{"compound": "ZrBaAsPO8", "space_group": "Cm", "system": "-2.4% equibiaxial strain in (001)", "method": "r2SCAN", "energy relative to the unstrained cell [meV/atom]": 6.948, "mean in-plane stress, positive in tension [GPa]": -3.034}